Simulation summary

Compound & Symmetry & Case & Method & Remark & Result \\
\hline
the gas-phase dissociation CNMe⁻ (in loosely held pieces) → CN + CH3⁻ & - & parent molecule: methyl isocyanide & ωB97M-V//ωB97X-D3(BJ) & not checked against measurements; unsure, as CCSD(T) disagrees; the ion is at best metastable; a dipole-bound anion wouldn't show in this basis & energy of dissociation at 0 K 4.27 eV \\
gas-phase dissociative ionization e⁻ + InH2(NEtMe) → InH(NEtMe) + H⁺ + 2 e⁻ & - & - & CCSD(T)//ωB97X-D3(BJ) & not checked against measurements & reaction threshold energy from thermochemistry at 0 K 16.65 eV \\
hexagonal Ru (ruthenium) & #194 & freestanding 1.88-nm-thick (10$\bar{1}$0)-oriented thin film, 16 atomic planes, top and bottom Ru-terminated, each 0.78 Å from the next plane inward as cut, 300 K, [1$\bar{2}$10] transport direction, from projections on atom-centered spheres & r²SCAN & magnetic here, unlike the bulk, perhaps spuriously; functionals differ widely on its moments & fraction of the ballistic conductance carried by layer 1 from the top 8.1 %; fraction of the ballistic conductance carried by layer 2 from the top 7.5 %; fraction of the ballistic conductance carried by layer 3 from the top 6.5 %; fraction of the ballistic conductance carried by layer 4 from the top 5.4 %; fraction of the ballistic conductance carried by layer 5 from the top 5.7 %; fraction of the ballistic conductance carried by layer 6 from the top 6.1 % \\
otherwise hydrogen-terminated Si(110) surface & - & reaction GeCl4(g) → GeCl3* + Cl* (dissociative adsorption) at two bonded surface atoms (bare Si and bare Si), cell cross-section 1.25 nm² parallel to the surface & r2SCAN+rVV10 & not checked against measurements & adsorption energy prior to reaction, negative for binding -0.38 eV; reaction energy with the separated reactants as the zero of energy, to the product -2.99 eV \\